[ωB97M-V//ωB97X-D3(BJ)] gaseous LaCl, name: lanthanum monochloride (remark: not checked against measurements; spin-contaminated): E(neutral) − E(anion) at the anion's equilibrium geometry = 0.95 eV
[r²SCAN+rVV10] unsupported (110) nanosheet of 5 cation layers taken from cubic rock-salt ZnO (Fm-3m), bare (remark: not checked against measurements; unsure, as the film's gap is nearly or fully closed in r2SCAN+rVV10): surface formation energy (mean of both faces) = 2.05 J/m^2, energy difference ΔE relative to the bulk P63mc wurtzite polymorph = 805.5 meV per cation, magnitude of the vacuum potential step across the slab = 0.00 eV
[HSE06 (partly with r²SCAN force constants) + T-matrix and Boltzmann transport] cubic BAs (space group F-43m), interstitial Mg, charge +2, no free-carrier scattering (remark: the same calculation in r2SCAN missed its lab check on dopants that give free carriers; from a small supercell, whose images affect the defect strongly): κ_lat(300 K) at a defect concentration of 1×10¹⁷ cm⁻³ = 1580 W/m-K, lattice thermal conductivity at room temperature for a defect concentration of 1 × 10¹⁸ cm⁻³ = 1280 W/m-K, phononic thermal conductivity at room temperature with 1 × 10¹⁹ defects per cubic centimetre = 562 W/m-K, κL at room temperature with 1 × 10²⁰ defects/cm³ = 183 W/m-K, lattice thermal conductivity (LTC) with 1 × 10^21 defects/cm^3 at room temperature = 78.3 W/m-K
[scalar-relativistic PBE0] pair of neutral K and Mn atoms in vacuum, lowest electronic state found, spin-unrestricted (remark: unlike r2SCAN's): N↑ − N↓ at 1.2 Å separation = 2, N↑ − N↓ at 1.3 Å separation = 2, N↑ − N↓ at 1.4 Å separation = 2, N↑ − N↓ at 2.8 Å separation = 6, N↑ − N↓ at 3 Å separation = 6
[r2SCAN] glassy InGaZnO4, O atom (bonded to 1 In, 1 Ga and 2 Zn; 3.91 Å from the defect) at interstitial H (charge -1; as H on metal; nearest metals Ga at 1.6 Å, Ga at 2.6 Å, In at 2.7 Å, Zn at 2.9 Å and Ga at 3.0 Å) (remark: such values missed their lab check; a learned potential made the glass; usually not the lowest form at this charge): ¹⁷O NMR quadrupolar coupling parameter C_Q = -2.27 MHz, quadrupole asymmetry parameter η = 0.12
[PBE0-D3(BJ)//ωB97X-D3(BJ)] gas-phase electron-impact dissociative ionization CH2FCH2 + e⁻ → H⁺ + CH2FCH + 2e⁻, parent molecule: 2-fluoroethyl radical (remark: not checked against measurements; a ground state's spin is unsure): thermochemical threshold Eth(0 K) = 18.17 eV
[scalar-relativistic ωB97M-V] pair of neutral Sr and Re atoms in vacuum, lowest electronic state found, relative to the separate atoms (remark: not checked against measurements; lacks spin-orbit coupling, which matters here): pair potential V(r) at r = 1.1 Å = 144.6 eV, pair potential V(r) at r = 1.2 Å = 92.44 eV, pair potential V(r) at r = 1.3 Å = 59.71 eV, pair potential V(r) at r = 1.4 Å = 38.29 eV, pair potential V(r) at r = 1.5 Å = 24.47 eV, pair potential V(r) at r = 1.6 Å = 15.63 eV
[r²SCAN-D4/SMD//B3LYP-D4] the aqueous cleavage of the Ti-N bond of Ti(OH)3-NHTi(OH)3 (a cluster model of the oxidised surface of a nitride of Ti) by water (helped by NH3), 3 further explicit waters, etchant at 1 mol/L, hydrolysis (remark: this method missed its lab check; includes the metal's uptake of water; the metal may hold too few waters; forms with a further bridge, which can be much lower, were left out): complexation free energy at 25 °C (reactant complex minus separated reactants) = -44.8 kJ/mol, ΔG(separated reactants → TS) at 25 °C for Ti–N rupture = -22.8 kJ/mol, Gibbs free energy change from the separated reactants to the product complex at 25 °C = -106.9 kJ/mol
[ωB97M-V/SMD//B3LYP-D4 with 12 explicit outer waters] Ru(HPO4)(H2O)5⁺ (aq), octahedral, doublet, ligand bound by 1 phosphoryl O, protonated at phosphoryl O; ligand, in any protonation state: phosphate: intrinsic atomic orbital charge summed over the explicit outer waters = 0.52 e
[r²SCAN+rVV10//rev-vdW-DF2] *CHNH decomposition to *CH + *NH over the Ni/Si-terminated (010) facet of NiSi (lattice constants b < a < c) (remark: the same calculation in rev-vdW-DF2 missed its lab check): barrier height from the adsorbed reactant to the transition state = 1.43 eV
[r²SCAN+rVV10] hydroxylated m-ZrO2(-111), bridging OH coverage 4.5 nm⁻², reaction HfCl4 → HfCl3* + Cl*, 1.33 nm² cell (remark: this method missed its lab check on barriers; an unconfirmed saddle; the saddle may be that of another motion): apparent barrier (transition state vs. separated reactants) = -2.12 eV
[PBEsol] YRu2Si2 (space group I4/mmm) (remark: not checked against measurements): combined area of the spin-up and spin-down Fermi surfaces = 24.5 Å⁻², vF (Fermi-surface average) = 5.71 ×10⁵ m/s, density of states at the Fermi level = 0.480 states/(eV atom)
[harmonic transition-state theory on rev-vdW-DF2] reaction Ir(Cp)* → Ir* + (Cp)* on Ir(111) precovered with 5.8 O per nm², 1.03 nm² cell (remark: this method missed its lab check on clean surfaces' barriers; DFT didn't follow the whole path): decadic logarithm of the forward rate coefficient in s⁻¹ at 200 °C = -13.3, decadic logarithm of the forward rate coefficient in s⁻¹ at 300 °C = -9.2, decadic logarithm of the forward rate coefficient in s⁻¹ at 400 °C = -6.3, log₁₀(k_−1/s⁻¹), reverse step, per site with θ = 1 for each reacting adsorbate, T = 300 °C = -4.1
[transition-state theory on r²SCAN+rVV10] OH-terminated α-cristobalite SiO2(101), 4.9 single SiOH/nm², reaction O-Si(SiCl3)Cl2* + H2O + H2O → O-Si(SiCl3)Cl(OH)* + HCl + H2O (co-reactant's ligand exchange; following O-H* + Si2Cl6 → O-Si(SiCl3)Cl2* + HCl; the grafted Si is bonded to one O of the surface; SiCl3 = trichlorosilyl), 1.63 nm² cell (remark: this method missed its lab check on barriers; the products lie above the transition state): lg(k/s⁻¹), adsorbed state → TS, at 100 °C = 4.3, lg(k/s⁻¹), adsorbed state → TS, at 200 °C = 5.7, lg(k/s⁻¹), adsorbed state → TS, at 300 °C = 6.6, lg(k/s⁻¹), adsorbed state → TS, at 400 °C = 7.2
[r2SCAN] glassy Ga2O3, O atom (of a hydroxyl; neighbours Ga at 1.89 Å (which has 4 O), Ga at 1.99 Å (5 O); H at 0.985 Å; 0.98 Å from the defect) at interstitial H (charge +1; as a hydroxyl; nearest metals Ga at 2.4 Å, Ga at 2.5 Å, Ga at 2.8 Å, Ga at 3.3 Å and Ga at 3.3 Å) (remark: not checked against measurements; a learned potential made the glass; includes a lasting rearrangement of the glass; without the cell's charged background, about 0.2 eV higher per unit of positive charge; with the core hole its sign may differ): O 1s binding energy shift in the initial-state approximation, relative to the O mean in the pristine film = 0.68 eV, O 1s binding energy shift without final-state effects, relative to the same atom in the absence of the defect = 1.26 eV
[r²SCAN molecular dynamics] Cl-covered Si(111) with one Cl adsorbed on each first-layer Si atom, recoil ejection of SiCl from the surface, kick along the outward normal to the group SiCl as a whole, which has 3 Si-Si bonds to the surface and whose Si lies 2.06 Å below the highest atom, 1.15 nm² cell at 0 K (remark: this method missed its lab check on differences between elements' cohesive energies; the threshold for a recoil of one of its atoms alone could be quite different): recoil ejection threshold = 8.37 eV, recoil threshold in units of the frozen-atom removal energy = 1.36
[rev-vdW-DF2 with HSE06 band edges] sphalerite-type CdTe, Au dopant on a Cd site (Au_Cd), with the pure elements as reservoirs (remark: not checked against measurements): defect formation energy at mid-gap = 1.39 eV, q minimizing the formation energy E_f(q) at EF = Eg/2 above the VBM = -1 e
[r2SCAN] amorphous In-Ga-Zn oxide (In:Ga:Zn = 2:1:1), O atom (bonded to 2 In, 1 Ga and 1 Zn at 1.88 to 2.39 Å), defect-free, quenched sample 6 (remark: such values missed their lab check; a learned potential made the glass): ¹⁷O NMR quadrupolar coupling parameter C_Q = -3.04 MHz, quadrupole asymmetry parameter η = 0.48
[RPBE//r²SCAN+rVV10] H/Ni(110) with 17.7 H atoms nm⁻² adsorbed on the originally clean surface, 0.68 nm² cell (remark: its electronic state is in doubt; r2SCAN+rVV10 missed its lab check on level shifts): electron work function = 5.02 eV, ΔΦ relative to the unmodified surface = 0.71 eV
[B3LYP-D4/C-PCM] the aqueous cleavage of the Si-H bond of Si(OH)3-H by HF, 3 further explicit waters, etchant at 1 mol/L, associative path (remark: this method missed its lab check): Gibbs free energy at 25 °C of the upper point relative to the lower point (points taken from the ωB97M-V barrier) = 81.3 kJ/mol
[r²SCAN+rVV10] tetragonal (P42/nmc) Hf0.25Zr0.75O2 with uncompensated vacancies on 6.25% of the O sites, stress-free, one quasi-random Zr24Hf8O60 cell: V/N_cation = 33.15 Å^3
[one-shot HSE06 on r²SCAN+rVV10 orbitals and geometries] 6-cation-layer free-standing (001) slab of C2/m θ-Al2O3, indexed on a 11.8 × 2.9 × 5.6 Å cell, 2×1 cell, with 1 × (O replaced by 2 Cl) on each face per 34 Å² cell (remark: not checked against measurements; the k-mesh can miss a band edge): χ (bulk CBM, two-surface average) = 2.85 eV
[CCSD(T)//ωB97X-D3(BJ)] gas-phase formation of HfHCl3 and SiH3SiH2Cl from HfCl4 and Si2H6 via ligand exchange (remark: not checked against measurements): enthalpy of reaction at 298 K = 116.8 kJ/mol
[ωB97M-V//ωB97X-D3(BJ)] gas-phase dissociation Hf(MeCp)Me(OMe) → Hf(MeCp)(OMe) + CH3 (remark: not checked against measurements; spin-contaminated): 0 K bond dissociation energy = 3.05 eV